TlIn4I5 (space group Immm) / DFT (r2SCAN) (remark: doubtful) / hole effective mass (harmonic mean over directions) 0.304 m0
Ga2TeS (space group C2/m), sheet, 2 layers / r2SCAN+D3(BJ) / hole effective mass (harmonic mean over directions) 2.394 m0
CaPb2SnTe2S2 (space group P2/m) / DFT (r2SCAN) (remark: doubtful: the gap is so narrow that the bands may be inverted) / hole effective mass (harmonic mean over directions) 0.064 m0
USb2O6 (space group C2/m), sheet, 2 layers / r2SCAN+D3(BJ) / hole effective mass (harmonic mean over directions) 1.696 m0
C16N8H48BrCl3 (space group P1) / DFT-PBEsol (remark: doubtful) / hole effective mass (harmonic mean over directions) 2.649 m0
silicon carbide (space group P42/mnm) / hybrid DFT (HSE06) / hole effective mass (harmonic mean over directions) 0.527 m0 [observed: SiC (6H, P63mc): hole mass = 1 m_e (p-type, Hall measurements)]
Al2S2Se (space group C2/m), two-dimensional (2D) nanosheet, 1 layer / r2SCAN+D3(BJ) (remark: doubtful) / hole effective mass (harmonic mean over directions) 0.430 m0
ordered LiSr0.5Ca0.5MgSiN3 (space group C2) / r2SCAN-L / hole effective mass (harmonic mean over directions) 1.540 m0
Sc2Sb2Se3S3 (space group Pm) / rVV10 / hole effective mass (harmonic mean over directions) 0.567 m0 / polycrystalline shear modulus in the Voigt-Reuss-Hill approximation 16.52 GPa / VRH Young's modulus 42.87 GPa / Γ-point frequency of the computational cell's topmost phonon branch 283.8 1/cm / mixing enthalpy with respect to P21/m ScSbSe3 and P21/m ScSbS3 10.25 meV/atom / Poisson's ratio νH in the Hill approximation 0.298
ordered GaSe0.5S0.5 (space group R3m) / rev-vdW-DF2 / hole effective mass (harmonic mean over directions) 0.298 m0
scandium tantalate (space group P2/m) / rVV10 (remark: doubtful) / hole effective mass (harmonic mean over directions) 2.345 m0
Ag2SiTe3 (space group P21/c) / optB88-vdW / hole effective mass (harmonic mean over directions) 0.592 m0
Ba8Au2P2TeSeS2 (space group Pm) / DFT (r2SCAN) / hole effective mass (harmonic mean over directions) 0.633 m0 / mixing enthalpy with respect to Pm Ba4AuPSeS and Pm Ba4AuPTeS -11.16 meV/atom
potassium dichloroiodate (space group P63/mmc) / DFT (r2SCAN) / hole effective mass (harmonic mean over directions) 1.919 m0
CoFCl (space group P21/m), sheet, 1 layer / DFT (r2SCAN) / hole effective mass (harmonic mean over directions) 5.260 m0 / largest on-site spin moment 2.634 Bohr magnetons
ordered Au2Zn0.5Hg0.5GeS4 (space group Pm) / DFT-PBEsol (remark: doubtful) / hole effective mass (harmonic mean over directions) 0.681 m0
ordered InSe0.75S0.25 (space group P2/m), two-dimensional (2D) nanosheet, 2 layers / rVV10 / hole effective mass (harmonic mean over directions) 2.386 m0
Al3As2Sb (space group P63mc) / DFT (LDA) / hole effective mass (harmonic mean over directions) 0.242 m0
KPb2C2O6F (space group P63/mmc), two-dimensional (2D) nanosheet, 1 layer / r2SCAN+rVV10 / hole effective mass (harmonic mean over directions) 1.912 m0
ordered HfS0.5Se1.5 (space group P2/m), two-dimensional (2D) nanosheet, 2 layers / DFT (r2SCAN) / hole effective mass (harmonic mean over directions) 0.204 m0
Cd3SnAt8 (space group Pm) / hybrid DFT (HSE06) / hole effective mass (harmonic mean over directions) 0.955 m0
NaLi3O4 (space group Cm) / TASK (remark: doubtful) / hole effective mass (harmonic mean over directions) 2.702 m0
Li3VS3Se (space group R3m) / TASK (remark: doubtful) / hole effective mass (harmonic mean over directions) 2.101 m0
CaSbO4 (space group P-1) / DFT-PBEsol (remark: doubtful) / hole effective mass (harmonic mean over directions) 7.119 m0